{"formula": "tetragonal Ca4Al2TaNbO12", "sg": "I4/mmm, no. 139", "xc": "GGA-PBE", "remark": "doubtful", "electron effective mass [m0]": 0.42}
{"formula": "orthorhombic InAl3Sb4", "sg": "Amm2, no. 38", "case": "+1% uniaxial strain along [001]", "xc": "GGA-PBE", "electron effective mass [m0]": 0.05}
{"formula": "orthorhombic Sn2SbTaO6", "sg": "Amm2, no. 38", "xc": "r2SCAN+rVV10", "electron effective mass [m0]": 0.39}
{"formula": "rhombohedral Mg2GeSiO6", "sg": "R3, no. 146", "xc": "mBJ", "electron effective mass [m0]": 0.49}
{"formula": "cubic TlO4Cl", "sg": "F-43m, no. 216", "case": "+3% biaxial strain in the (001) plane", "xc": "GLLB-SC", "electron effective mass [m0]": 0.92}
{"formula": "monoclinic ZrHfSiO6", "sg": "P2, no. 3", "case": "+4.5% uniaxial strain along [010], other dimensions held", "xc": "LDA", "electron effective mass [m0]": 0.64}
{"formula": "monoclinic sodium bisulphate (NaHSO4)", "sg": "P21/c, no. 14", "xc": "SCAN", "electron effective mass [m0]": 0.54}
{"formula": "GaAlAs2", "sg": "P3m1", "case": "at 1 GPa", "xc": "MS2", "electron effective mass [m0]": 0.11}
{"formula": "tetragonal lead tetroxide (Pb3O4)", "sg": "P42/mbc, no. 135", "case": "+1% uniaxial strain along [100]", "xc": "GGA-PBEsol", "electron effective mass [m0]": 0.36}
{"formula": "monoclinic Mg2Sn2S3Se", "sg": "Cm, no. 8", "xc": "GGA-PBEsol", "electron effective mass [m0]": 0.35}
{"formula": "rhombohedral YLuScAlO6", "sg": "R3, no. 146", "case": "on the lattice of LuInScAlO6", "xc": "WC", "electron effective mass [m0]": 1.98}
{"formula": "LiCuIn2S4", "sg": "I-4", "xc": "GGA-PBE", "electron effective mass [m0]": 0.15}
{"formula": "orthorhombic BaSrZr2O6", "sg": "Amm2, no. 38", "case": "+1.5% uniaxial strain along [010]", "xc": "LDA", "electron effective mass [m0]": 0.50}
{"formula": "cubic LaAlO3", "sg": "Pm-3m", "case": "+2% uniaxial strain along [110], other dimensions held", "xc": "GGA-PBE", "electron effective mass [m0]": 0.60}
{"formula": "monoclinic Ga4As3P", "sg": "Cm, no. 8", "xc": "r2SCAN+D3(BJ)", "electron effective mass [m0]": 0.15, "measured": "GaP0.25As0.75 (alloy, F-43m): electron mass 0.15 m_e (5.7e+18 carriers per cm³, 300 K, n-type, reflectivity and Faraday rotation)"}
{"formula": "rhombohedral BiSbSTe2", "sg": "R3m, no. 160", "xc": "LDA", "electron effective mass [m0]": 0.25}
{"formula": "monoclinic InSc3O6", "sg": "Cm, no. 8", "xc": "GGA-PBEsol", "electron effective mass [m0]": 0.57}
{"formula": "monoclinic Mg2C2O3S3", "sg": "C2, no. 5", "xc": "GGA-PBE", "electron effective mass [m0]": 2.01}
{"formula": "TeSe2", "sg": "P43212", "xc": "GGA-PBEsol", "electron effective mass [m0]": 0.22}
{"formula": "AlInN2", "sg": "P4/mmm", "case": "on the lattice of ScInN2", "xc": "GGA-PBE", "electron effective mass [m0]": 0.08}
{"formula": "trigonal ScInGaN3", "sg": "P3m1, no. 156", "case": "-1.6% biaxial strain in the (10-10) plane", "xc": "SCAN", "remark": "doubtful", "electron effective mass [m0]": 0.42}
{"formula": "tetragonal titanium orthosilicate (TiSiO4)", "sg": "P-421m, no. 113", "xc": "WC", "electron effective mass [m0]": 2.07}
{"formula": "tetragonal SnSiC2", "sg": "P-4m2, no. 115", "case": "on the lattice of GeSiC2", "xc": "GGA-PBEsol", "electron effective mass [m0]": 0.28}
{"formula": "MgCdHgSe3", "sg": "P3m1", "xc": "GGA-PBEsol", "remark": "doubtful: the gap is so narrow that the bands may be inverted", "electron effective mass [m0]": 0.04}